DFT results

formula; system; method; remark; result
surface obtained from clean α-MoO3(010) by exchanging 7.0 O/nm² for 2 F apiece; surface unit cell of 1.29 nm²; r2SCAN+rVV10; "a rebuilt layer, which a real surface needn't reach; from a provisional projection; the slab may be too thin"; "baseline mean ICOHP per surviving Mo–O back bond, prior to modification, surface Mo that goes on to bond 2 added F -5.96 eV; final-state average ICOHP of the unbroken back bonds to O of surface Mo atoms having 2 added F neighbors -6.10 eV"
initially bare amorphous InGaZnO4, after adsorbing 12.0 HBr per nm²; 1.16 nm² cell; r2SCAN+rVV10; "a rebuilt layer, which a real surface needn't reach; from a provisional projection; one patch of a glass that a learned potential made"; "baseline mean ICOHP per surviving Zn–O back bond, prior to modification, surface Zn that goes on to bond 1 added Br -2.26 eV; final-state average ICOHP of the unbroken back bonds to O of surface Zn atoms having 1 added Br neighbors -1.13 eV"
rearranged form of bare monoclinic HfO2(001), after replacing 2.8 O per nm² by S; surface unit cell of 1.05 nm²; r2SCAN+rVV10; from a provisional projection; "baseline mean ICOHP per surviving Hf–O back bond, prior to modification, surface Hf that goes on to bond 1 added S -4.99 eV; final-state average ICOHP of the unbroken back bonds to O of surface Hf atoms having 1 added S neighbors -5.00 eV"
hydroxylated rutile SnO2(110), with 4.7 terminal OH and 4.7 bridging OH per nm², after replacing 4.7 OH per nm² by Cl; 1.29 nm² cell; r2SCAN+rVV10; "from a provisional projection; sensitive to the slab's thickness"; "baseline mean ICOHP per surviving Sn–O back bond, prior to modification, surface Sn that goes on to bond 1 added Cl -4.54 eV; final-state average ICOHP of the unbroken back bonds to O of surface Sn atoms having 1 added Cl neighbors -4.47 eV"
rearranged OH-terminated amorphous Al2O3 after adsorption of 3.6 HCl/nm²; surface unit cell of 1.11 nm²; r2SCAN+rVV10; "a rebuilt layer, which a real surface needn't reach; from a provisional projection; one patch of a glass that a learned potential made"; "baseline mean ICOHP per surviving Al–O back bond, prior to modification, surface Al that goes on to bond 1 added Cl -5.38 eV; final-state average ICOHP of the unbroken back bonds to O of surface Al atoms having 1 added Cl neighbors -5.34 eV"
initially bare α-quartz SiO2(0001), closed by siloxane bridges, after adsorbing 3.5 HCl per nm²; 1.44 nm² cell; r2SCAN+rVV10; "a rebuilt layer, which a real surface needn't reach; from a provisional projection"; "baseline mean ICOHP per surviving Si–O back bond, prior to modification, surface Si that goes on to bond 1 added Cl -9.16 eV; final-state average ICOHP of the unbroken back bonds to O of surface Si atoms having 1 added Cl neighbors -8.97 eV"
initially bare m-ZrO2(-111) at an oxygen replacement density of 1.5 nm⁻², with 2 F taking the place of each O; surface unit cell of 1.33 nm²; r2SCAN+rVV10; from a provisional projection; "baseline mean ICOHP per surviving Zr–O back bond, prior to modification, surface Zr that goes on to bond 1 added F -3.96 eV; final-state average ICOHP of the unbroken back bonds to O of surface Zr atoms having 1 added F neighbors -4.05 eV"
initially bare anatase TiO2(101), after adsorbing 1.7 HCl per nm²; 1.16 nm² cell; r2SCAN+rVV10; from a provisional projection; "baseline mean ICOHP per surviving Ti–O back bond, prior to modification, surface Ti that goes on to bond 1 added Cl -4.78 eV; final-state average ICOHP of the unbroken back bonds to O of surface Ti atoms having 1 added Cl neighbors -3.98 eV"
hydroxylated β-Ga2O3(010) (initially 5.8 terminal and 5.8 bridging OH/nm²) with 5.8 OH/nm² replaced by Br; surface unit cell of 1.37 nm²; r2SCAN+rVV10; from a provisional projection; "baseline mean ICOHP per surviving Ga–O back bond, prior to modification, surface Ga that goes on to bond 1 added Br -5.33 eV; final-state average ICOHP of the unbroken back bonds to O of surface Ga atoms having 1 added Br neighbors -5.33 eV"
initially clean w-ZnO(10-10) with 1.5 nm⁻² O exchanged for S; surface unit cell of 1.34 nm²; r2SCAN+rVV10; from a provisional projection; "baseline mean ICOHP per surviving Zn–O back bond, prior to modification, surface Zn that goes on to bond 1 added S -2.03 eV; final-state average ICOHP of the unbroken back bonds to O of surface Zn atoms having 1 added S neighbors -2.01 eV"
(111) surface of cubic bixbyite In2O3, initially clean, after substitution of 2 Cl for each of 0.6 O atoms per nm²; surface unit cell of 1.78 nm²; r2SCAN+rVV10; from a provisional projection; "baseline mean ICOHP per surviving In–O back bond, prior to modification, surface In that goes on to bond 1 added Cl -3.39 eV; final-state average ICOHP of the unbroken back bonds to O of surface In atoms having 1 added Cl neighbors -3.54 eV"